{"formula": "Ni2GeSb", "sg": "P-6m2", "xc": "r²SCAN+rVV10", "volume [Å³ per atom]": 15}
{"formula": "tetragonal CoMo2Ti3", "sg": "#123", "xc": "GGA-PBEsol", "volume [Å³ per atom]": 14}